hexagonal WC(10$\bar{1}$0)/α-GaGeTe(0001) interface
functional: r²SCAN+rVV10
minimum distance across the interface d$_{min}$: 3.21 Å
interface dipole: 0.654 eV

P42/mnm Ti2N(210) on P41212 MgAs4(100)
functional: r²SCAN+rVV10 with HSE06 band edges
remark: this method failed a lab check: a barrier's change between two metals on one substrate
electron barrier height: 0.617 eV
hole barrier height: 0.786 eV

fcc Pd(111)/monoclinic Cu$_{2}$SiS$_{3}$(010) Schottky contact, fit 2
functional: r²SCAN+rVV10 with HSE06 band edges
remark: this method failed a lab check: a barrier's change between two metals on one substrate
electron barrier height: 1.42 eV
hole barrier height: 1.09 eV

Sr2CaO3 (P-3m1)
functional: r²SCAN
volume: 16.0 Å3/atom

hexagonal AcCl$_{3}$(10$\bar{1}$0)/hexagonal WSe$_{2}$(0001) interface
functional: r²SCAN+rVV10
interface separation energy: 0.178 J m-2
minimum distance across the interface d$_{min}$: 3.34 Å
interface dipole: 0.0899 eV

a-Al$_{0.9}$B$_{0.1}$N on a GaN substrate
functional: dielectric-dependent PBE0
remark: a learned potential made the glass
theoretical insulator bandgap E$_{g}$: 3.84 eV

a-BaO on a GaN substrate
functional: r²SCAN with hybrid band edges
remark: a learned potential made the glass
hole barrier height: -0.112 eV

C40 NbGe$_{2}$(10$\bar{1}$0)/rhombohedral B(11$\bar{2}$0) Schottky contact, fit 2
functional: r²SCAN+rVV10 with HSE06 band edges
remark: this method failed a lab check: a barrier's change between two metals on one substrate
electron barrier height: 1.95 eV
hole barrier height: 0.0978 eV

Pt2Si (I4/mmm)
functional: r²SCAN
theoretical band gap: 0.00 eV

R3m InSe(0001) on Fm-3m GeTe(111)
functional: r²SCAN+rVV10
interface separation energy: 0.360 J m-2
minimum distance across the interface d$_{min}$: 3.29 Å
interface dipole: 0.119 eV

bcc V(111)/trigonal SrMg$_{2}$N$_{2}$(0001) interface
functional: r²SCAN+rVV10
remark: this method failed a lab check: work of separation
interface separation energy: 2.55 J m-2

half-Heusler LiAlSi(110)/cubic BaSnO$_{3}$(110)
functional: r²SCAN+rVV10 with HSE06 band edges
valence band offset E$_{v}$(LiAlSi) − E$_{v}$(BaSnO$_{3}$): 3.16 eV
conduction band offset E$_{c}$(LiAlSi) − E$_{c}$(BaSnO$_{3}$): 1.04 eV

tetragonal Mo$_{5}$Ge$_{3}$(110)/cubic HfO$_{2}$(110) Schottky contact
functional: r²SCAN+rVV10 with HSE06 band edges
remark: this method failed a lab check: a barrier's change between two metals on one substrate
electron barrier height: 1.76 eV
hole barrier height: 3.67 eV

tetragonal Hf$_{3}$Ge$_{2}$(100)/fcc Cu(100) interface
functional: r²SCAN+rVV10
interface separation energy: 3.24 J m-2
minimum distance across the interface d$_{min}$: 2.42 Å
contact potential difference Φ(Hf$_{3}$Ge$_{2}$) − Φ(Cu): -1.19 eV

orthorhombic Ba$_{2}$ZnSb$_{2}$(011)/rhombohedral RbSmO$_{2}$(10$\bar{1}$4) interface, fit 2
functional: r²SCAN+rVV10
interface separation energy: 0.566 J m-2
minimum distance across the interface d$_{min}$: 2.48 Å
interface dipole: 0.889 eV

YMnC2 (Cmcm)
functional: r²SCAN
site magnetic moment (max.): 1.95 Bohr magnetons
μ_0M_s: 0.45 T
absolute value of the spin polarization at E$_{F}$: 30 %
magnetic energy difference ΔE = E$_{other}$ − E$_{FM}$ (lowest-energy other order): 20 meV per magnetic atom